Computed values

r²SCAN+D3(BJ) run on LuF3 (lutetium fluoride) (Pm-3m), neutral Cu at an interstitial site (Cu_{i}), 32-atom cell, Lu-rich (remark: doubtful: it includes the strain energy of another functional's geometry) finished: formation energy = 3.80 eV
PBEsol run on K2CO3 (dipotassium carbonate) (P21/c), neutral K vacancy (V_{K}) (12-fold site), 24-atom cell, from the pure elements finished: formation energy = 3.61 eV
r2SCAN run on Rb5CoTeO2 (P4/mmm), neutral Rb vacancy (V_{Rb}) (13-fold site), 36-atom cell, from the pure elements finished: formation energy = 1.13 eV
SevenNet-0+D3(BJ) (machine-learned potential) run on LaBrI2 (P21/m), neutral Li interstitial, 32-atom cell, from the pure elements finished: formation energy = -0.99 eV